* GaCu2BaSe4 (I-42m, No. 121): r²SCAN mean atoms-in-molecules (AIM) charge on Ba 1.45 e, mean atoms-in-molecules (AIM) charge on Cu 0.49 e, mean atoms-in-molecules (AIM) charge on Ga 1.07 e, mean atoms-in-molecules (AIM) charge on Se -0.88 e
* CrInMgO4 (P4122, No. 91): r²SCAN+U shifted to the HSE06 gap absorption threshold for vertical transitions at α = 1 μm⁻¹ 4.84 eV, calculated offset of the absorption onset above the band gap 0.71 eV, absorption threshold for vertical transitions at α = 10 μm⁻¹ 5.77 eV, linear absorption coefficient (direct transitions, 589 nm) 0.00 per μm, theoretical maximum power conversion efficiency of a 0.5 μm thick solar cell from direct absorption 0.0 %
* Rh2TbSi2 (I4/mmm, No. 139): r²SCAN hyperbolic window width 0.00 eV, average interband ε₂ between 800 and 2500 nm 32
* GdBi3O4Br4 (P4mm): r²SCAN+rVV10 electron effective mass 0.39 m_e
* Mn4ScGe6 (I-42m, No. 121): r²SCAN DOS at EF 0.27 per eV per atom
* PaSrRb2Te4 (P2/m, No. 10): r²SCAN+rVV10 E_form -1.46 eV atom⁻¹
* C15H10O6Zn (P2/c, No. 13): HSE calculated VBM–CBM gap 3.53 eV
* Ti2SbSe2 (R-3m): r²SCAN+rVV10 rigidity modulus 21.4 GPa, modulus of elasticity 54.8 GPa, Poisson ratio (ν) 0.28, density 5.59 g/cm³, bulk modulus under hydrostatic loading 40.6 GPa, universal anisotropy index A^U 1.0
* TaTl2RbCl8 (P2/m, No. 10): r²SCAN+rVV10 effective mass of holes in a direction inclined at 5° to [101] 0.99 m_e, hole effective mass along the b axis 1.2 m_e, effective mass of holes in a direction inclined at 18° to [10−1] 11 m_e
* PuRbO3 (Pm-3m, No. 221): r²SCAN+U energy above hull (E_hull) 45 meV per atom, density 7.90 g/cm³
* PtIr2Rh6 (C2/m, No. 12): r²SCAN volume 14.0 Å³ per atom
* Ti2SbN (P63/mmc, No. 194): r²SCAN shortest Ti–N bond length 2.13 angstrom, shortest Ti–Sb bond length 2.86 angstrom
* KGaH3BP2O10 (C2/c): r²SCAN E_form -2.11 eV atom⁻¹
* Mn2Ge (P-62m, No. 189): r²SCAN + spin-orbit coupling MAE/V 0.12 MJ/m³, E_MCA 0.016 meV per magnetic atom, anisotropy field 0.18 T, dimensionless magnetic hardness (κ) 0.23, theoretical maximum energy product 222 kJ/m³, spin magnetization 1.72 T
* FeAgCl3 (C2/m, No. 12): r²SCAN+U+rVV10 E_form -0.96 eV atom⁻¹
* Ni9Zr2Ca (R-3m, No. 166): r²SCAN Vzz at the Ca nucleus 2.32 ×10²¹ V/m², calcium electric field gradient (EFG) asymmetry parameter 0.00, modulus of the calcium nuclear quadrupole coupling e²Qq/h 2.29 MHz, maximum calcium nuclear quadrupole resonance (NQR) frequency 0.490 MHz, Vzz at the Zr nucleus 2.95 ×10²¹ V/m², zirconium electric field gradient (EFG) asymmetry parameter 0.00
* HfSrAs2 (R-3m, No. 166): r²SCAN DOS at EF 0.098 per eV per atom
* Fe2P-type Mn2P (P-62m): r²SCAN bulk elastic modulus 112 GPa
* TiTl3Cl6 (P21/c, No. 14): r²SCAN+U+rVV10 shifted to the HSE06 gap long-wavelength refractive index 2.01, optical dielectric constant 4.05, optical constant n at 589 nm 2.09, long-wavelength birefringence 0.028, optical birefringence at 589 nm 0.032, absorption threshold for vertical transitions at α = 1 μm⁻¹ 2.67 eV
* V3LiO6 (P1, No. 1): r²SCAN+U magnetic transition temperature from mean-field theory (MFT) 208 K, TCW 151 K, energy span of the magnon dispersion 148 meV, fastest spin-wave speed 6.7 km/s
* Na3Mg2SbSe6 (C2/m): r²SCAN + spin-orbit coupling VB spin splitting 0.00 meV, coefficient α of the SOC-induced valence-band spin splitting 0.00 eV Å, energy separation of the spin-split conduction bands 0.00 meV, conduction-band spin-splitting constant α 0.00 eV Å
* GaAu3Ca2Ge4 (P-4m2, No. 115): r²SCAN 450 nm reflectance 51 %, 550 nm reflectance 52 %, 633 nm reflectance 56 %, 650 nm reflectance 56 %
* SnAl6Ga12 (R-3m, No. 166): r²SCAN Vzz at the Al nucleus -0.62 ×10²¹ V/m², aluminum electric field gradient (EFG) asymmetry parameter 0.87, modulus of the aluminum nuclear quadrupole coupling e²Qq/h 2.19 MHz, maximum aluminum nuclear quadrupole resonance (NQR) frequency 0.591 MHz, Vzz at the Sn nucleus -0.42 ×10²¹ V/m², tin electric field gradient (EFG) asymmetry parameter 0.00
* IrTaB (Pmma, No. 51): r²SCAN real part ε1 of the complex permittivity for 633 nm light 11, ε2 at 633 nm 24
* CrNi6Sb (P4/mmm): r²SCAN (remark: metallic, and in good metals electrons carry most of the heat) K/μ 2.23, speed of longitudinal sound waves 5.78 km/s, vt 3.06 km/s, Debye-averaged speed of sound 3.42 km/s, ΘD 448 K, amorphous limit of the lattice thermal conductivity 1.3 W/mK
* ordered MgIn0.5Ga0.5 (P4/mmm, No. 123): r²SCAN real part ε1 of the complex permittivity for 633 nm light -8.8, ε2 at 633 nm 28
* CeBaCl6 (C2/m, No. 12): r²SCAN+rVV10 DOS effective mass md* of the conduction band 40 m_e, conduction band effective density of states Nc at 300 K 6.4e+21 cm⁻³, CB1–CB2 separation 0.14 eV, valence-band hole effective mass 2.3 m_e, mdh* 3.6 m_e, effective valence band density of states (300 K) 1.7e+20 cm⁻³
* SrAgGa3 (Cmcm): r²SCAN resistivity–mean free path product along the worst axis 18.0 ×10⁻¹⁶ Ω m²
* Ru2CaGeN (Cmcm, No. 63): r²SCAN Vzz at the N nucleus -2.49 ×10²¹ V/m², nitrogen electric field gradient (EFG) asymmetry parameter 0.78, modulus of the nitrogen nuclear quadrupole coupling e²Qq/h 1.23 MHz, maximum nitrogen nuclear quadrupole resonance (NQR) frequency 1.17 MHz
* GaZn2LiCl6 (C2/c, No. 15): r²SCAN+rVV10 chlorine 3p band centre (filled states only, valence band top at zero) -2.95 eV
* KMn4P3O12 (Pnma, No. 62): r²SCAN+U shifted to the HSE06 gap absorption threshold for vertical transitions at α = 1 μm⁻¹ 5.57 eV, calculated offset of the absorption onset above the band gap 1.15 eV, absorption threshold for vertical transitions at α = 10 μm⁻¹ 6.95 eV, linear absorption coefficient (direct transitions, 589 nm) 0.00 per μm, theoretical maximum power conversion efficiency of a 0.5 μm thick solar cell from direct absorption 0.0 %
* AlNiY4 (P21/m, No. 11): r²SCAN ε″ (interband, 3 eV) 11, ε″ (interband, 5 eV) 5.6